When a surface O atom (bonded to H and 3 Hf; donating an H bond to Cl; 1.1 Å below the adsorbate-free surface's top heavy atom) beside reacted SiMeCl3 (split into CH3Cl2Si (on Hf and O) and Cl (on Hf)) on hydroxylated m-HfO2(-111) with terminal and bridging OH coverages of 2.3 and 2.3 nm⁻² (coverage 0.76 per nm²) is calculated with HSE06 ΔSCF on r2SCAN+rVV10 geometries (remark: its lab check passed, but had no case like this; other products may be lower), the core-level O 1s binding energy (from the vacuum level of the adsorbate-free surface, calibrated to one measured line) is 536.89 eV and the core-level O 1s binding-energy shift (relative to the substrate's own line) is 1.70 eV.